Simulation summary

surface-bound SiF3 on (210)-oriented HfSi (silicon termination, axial lengths b < c < a)
functional: optB88-vdW//rev-vdW-DF2
remark: the same calculation in rev-vdW-DF2 missed its lab check
formation energy referenced to gas-phase HF, SiH4 and H2: -4.96 eV

CH3CCH2 adsorbed on Al/Cu-terminated θ-CuAl2(101)
functional: optB88-vdW//rev-vdW-DF2
remark: the same calculation in rev-vdW-DF2 missed its lab check
reaction energy of formation from gaseous CH4 and gaseous H2: 2.48 eV

Hf(CH3NCH2)(N(CH3)2)2Cp adsorbed on Hf/N-terminated HfN(100)
functional: RPBE//rev-vdW-DF2
remark: the same calculation in rev-vdW-DF2 missed its lab check; some starts fell apart, so it may be short-lived
E_form using solid Hf and CH4, NH3 and H2 gases as references: 11.48 eV

substitutional Ga on the As site near the interface of Al2O3 on In0.5Ga0.5As(110), 0.7 Å into the In0.5Ga0.5As from interface 1, the upper (110) face of In0.5Ga0.5As against Al2O3, at a site bonded to 1 Al + 2 Ga + 1 In, Fermi level at the VBM of In0.5Ga0.5As, against α-Ga and grey As
functional: hybrid DFT (HSE06)
remark: one site in one model; a hybrid's energy for a metal is a doubtful reference; not checked against measurements
E_f (q = +2): 0.19 eV
E_f (q = 0): 0.15 eV

V_Si defect in the near-interface region of SiO2-on-Si0.75Ge0.25(001) with Si0.75Ge0.25 pseudomorphically strained to Si, 3.5 Å deep on the Si0.75Ge0.25 side of interface 1, 1 Ge + 3 Si nearest neighbours, EF = E_VBM(Si0.75Ge0.25), referenced to elemental Si
functional: DFT (r2SCAN)
remark: one site in one model; a nearby site is lower; a lower state of another sort isn't counted; includes a wider rearrangement of the stack; not converged with the cell's size; not checked against measurements
E_f (q = -1): 4.01 eV

Rh(cyclo[C(CHCH3)CHCHCHCH])(1,3-C6H8)/Rh(100), chd: 1,3-cyclohexadiene
functional: r²SCAN+rVV10//rev-vdW-DF2
remark: the same calculation in rev-vdW-DF2 missed its lab check; a bond is so stretched that an adsorbate may be little more than its pieces; an adsorbate's ring lies on the surface, and has nearly left its metal
ΔEf (vs. Rh(s), CH4(g), H2(g)): 10.12 eV

Zr(CH3O)(MeCp) adsorbed on Al-terminated D023-ZrAl3(110)
functional: optB88-vdW//rev-vdW-DF2
remark: the same calculation in rev-vdW-DF2 missed its lab check
E_form using solid Zr and CH4, H2O and H2 gases as references: 3.14 eV

CC(O)CHC(CF2)O on the (001) face of Al/Cu-terminated η2-CuAl in the b < c < a setting
functional: r²SCAN+rVV10//rev-vdW-DF2
remark: the same calculation in rev-vdW-DF2 missed its lab check
formation energy referenced to gas-phase CH4, H2O, HF and H2: 7.53 eV

CH2CH(CH2)O adsorbed on the Ir(100) surface
functional: rev-vdW-DF2
remark: this method missed its lab check
formation energy referenced to gas-phase CH4, H2O and H2: 1.78 eV

hydrogen interstitial (H_i) in amorphous In-La oxide with In:La = 5:1, averaged across sites, EF at the CBM, relative to half the H2 energy
functional: HISS
remark: a learned potential made the glass; not checked against measurements
E_f (q = +1): -0.55 eV
formation energy in charge state -1 (hydride configurations only for charge -1): 0.88 eV

CH3CH(CH3)N adsorbed on Co/Si-terminated CoSi2(110)
functional: rev-vdW-DF2
remark: this method missed its lab check
formation energy referenced to gas-phase CH4, NH3 and H2: 1.01 eV

SiH2Cl adsorbate on the Si termination of TaSi2(10-12) with an existing N(CH3)2 adlayer (3.9 N(CH3)2 nm⁻²), in-plane cell area 1.53 nm²
functional: rev-vdW-DF2
remark: this method missed its lab check on clean surfaces; the layer rearranges into a higher form than its reference, and a lower one may exist
formation energy referenced to gas-phase SiH4, HCl and H2: -1.15 eV
change in adsorption energy relative to the clean surface (positive = weaker binding): 0.61 eV

interstitial O near the interface of SiO2 on the polar faces of 4H-SiC, 3.9 Å into the amorphous SiO2 from interface 2, the C face, (000-1), of 4H-SiC against SiO2, bonded to 2 Si at charge 0, bonded to 2 Si at charge -2, Fermi level at the VBM of 4H-SiC, against O2 molecules
functional: HISS
remark: one site in one model; its rebonding leaves an atom further out short of a bond; the defect moves or rebonds away from this site; not checked against measurements
E_f (q = 0): 1.89 eV
E_f (q = -1): 2.25 eV

SiH3SiHSiH3 adsorbed on Co/Si-terminated CoSi(100) precovered with 13.7 Si per nm², 1.17 nm² cell
functional: RPBE//rev-vdW-DF2
remark: the same calculation in rev-vdW-DF2 missed its lab check on clean surfaces
reaction energy of formation from gaseous SiH4 and gaseous H2: -0.39 eV
change in adsorption energy relative to the clean surface (positive = weaker binding): 1.78 eV

SiH3SiH2 on Mo(321) with 6.3 preadsorbed Br atoms per nm², in-plane cell area 1.11 nm²
functional: optB88-vdW//rev-vdW-DF2
remark: the same calculation in rev-vdW-DF2 missed its lab check on clean surfaces; the layer rearranges into a higher form than its reference, and a lower one may exist
reaction energy of formation from gaseous SiH4 and gaseous H2: -1.18 eV

oxygen interstitial (O_i) in amorphous In-Zn oxide with In:Zn = 5:1, site where the defect resides as a peroxide in charge state 0, first O coordinated by In (2.13, 2.21 Å), second O by In (2.14, 2.33, 2.63 Å), Fermi level at the conduction band minimum, relative to ½O2
functional: hybrid DFT (HSE06)
remark: a learned potential made the glass; not checked against measurements, and a related check on crystals missed; one site in one model; includes a lasting rearrangement of the glass
E_f (q = -2): 0.18 eV

Ru(C2H4)Cl3 adsorbed on the Al/Ru termination of RuAl(110)
functional: RPBE//rev-vdW-DF2
remark: the same calculation in rev-vdW-DF2 missed its lab check
E_form using solid Ru and CH4, HCl and H2 gases as references: 0.64 eV

interstitial H near the amorphous SiO2/β-Ga2O3(-201) interface, 1.6 Å into the amorphous SiO2 from interface 2, bonded to 1 O at charge +1, bonded to 1 Ga at charge -1, Fermi level at the VBM of β-Ga2O3, against H2 molecules
functional: hybrid DFT (HSE06)
remark: one site in one model; not checked against measurements
E_f (q = -1): 4.03 eV

RuH(PF3)2 on Si-precovered (12.3 Si/nm²) Ru/Si-terminated CsCl-type RuSi(110), in-plane cell area 0.97 nm²
functional: RPBE//rev-vdW-DF2
remark: the same calculation in rev-vdW-DF2 missed its lab check on clean surfaces; the surface itself rearranges
E_form using solid Ru and HF, PH3 and H2 gases as references: -3.58 eV
change in adsorption energy relative to the clean surface (positive = weaker binding): -0.40 eV

HCOO on Me-amd-precovered Ru(10-15) (2.4 Me-amd/nm²), 1.69 nm² cell, Me-amd: N,N'-dimethylacetamidinate
functional: rev-vdW-DF2
remark: this method missed its lab check on clean surfaces
formation energy referenced to gas-phase H2O, CH4 and H2: 0.58 eV

near-interface Hf_Ga in an a-HfO2/a-InGaZnO4 stack, 1.1 Å into the amorphous InGaZnO4 from interface 1, at a site bonded to 5 O, Fermi level at the VBM of amorphous InGaZnO4, against hcp Hf and α-Ga
functional: DFT (r2SCAN)
remark: one site in one model; not checked against measurements
E_f (q = +1): -6.47 eV

interstitial carbon close to the interface of Al2O3 with the (0001) face of 4H-SiC, 5.4 Å into the 4H-SiC from interface 2, the C face, (000-1), of 4H-SiC against Al2O3, bonded to 1 C + 2 Si at charge +2, bonded to 4 Si at charge -2, Fermi level at the VBM of 4H-SiC, against graphite
functional: hybrid DFT (HSE06)
remark: one site in one model; the defect moves or rebonds away from this site; its depth differs with its charge; not checked against measurements
E_f (q = -2): 11.57 eV

V_Ga close to the coherent Al0.5Ga0.5N/GaN(0001) heterointerface, Al0.5Ga0.5N strained to GaN, 3.5 Å into the Al0.5Ga0.5N from interface 2, the N face, (000-1), of GaN against Al0.5Ga0.5N, at a site bonded to 4 N, Fermi level at the VBM of GaN, against α-Ga
functional: HISS
remark: one site in one model; the defect moves or rebonds away from this site; a hybrid's energy for a metal is a doubtful reference; not checked against measurements
E_f (q = +4): 5.45 eV
E_f (q = +3): 5.75 eV
E_f (q = +2): 6.93 eV

AlH(CH3) adsorbed on Al/Ni-terminated NiAl(110) precovered with 1.2 iPr-dad per nm², 1.64 nm² cell, iPr-dad: 1,4-diisopropyl-1,4-diazabutadiene
functional: optB88-vdW//rev-vdW-DF2
remark: the same calculation in rev-vdW-DF2 missed its lab check on clean surfaces
formation energy relative to Al(s) and CH4(g): -0.58 eV

TiF2 adsorbed on Al-terminated γ-TiAl(110) precovered with 17.5 Al per nm², in-plane cell area 1.37 nm²
functional: optB88-vdW//rev-vdW-DF2
remark: the same calculation in rev-vdW-DF2 missed its lab check on clean surfaces
ΔEf (vs. Ti(s), HF(g), H2(g)): -3.65 eV
change in adsorption energy relative to the clean surface (positive = weaker binding): 0.51 eV

N on O's site near the interface of amorphous Al2O3 on amorphous InGaZnO4, 0.6 Å into the amorphous InGaZnO4 from interface 2, at a site bonded to 1 Al + 1 Ga + 1 In, Fermi level at the VBM of amorphous InGaZnO4, against N2 molecules and O2 molecules
functional: DFT (r2SCAN)
remark: one site in one model; includes a wider rearrangement of the stack; not converged with the cell's size; an unsure charge correction; not checked against measurements
E_f (q = +3): 3.12 eV
E_f (q = +2): 3.95 eV

Ni(CH3N(CH3)CH2CHN(CH3)CH3)Cl2 adsorbate on the Ni(111) slab
functional: r²SCAN+rVV10//rev-vdW-DF2
remark: the same calculation in rev-vdW-DF2 missed its lab check; some starts fell apart, so it may be short-lived
ΔEf (vs. Ni(s), CH4(g), NH3(g), HCl(g), H2(g)): 2.58 eV

atomic O on O-precovered (5.9 nm⁻²) Al/Rh-terminated RhAl(110), in-plane cell area 1.01 nm²
functional: RPBE//rev-vdW-DF2
remark: the same calculation in rev-vdW-DF2 missed its lab check on clean surfaces
reaction energy of formation from gaseous H2O and gaseous H2: -0.10 eV
change in adsorption energy relative to the clean surface (positive = weaker binding): 0.03 eV

SiHCH2CHCH2 adsorbed on Ni/Si-terminated NiSi(010) (axes b < a < c)
functional: optB88-vdW//rev-vdW-DF2
remark: the same calculation in rev-vdW-DF2 missed its lab check
formation energy referenced to gas-phase CH4, SiH4 and H2: 0.81 eV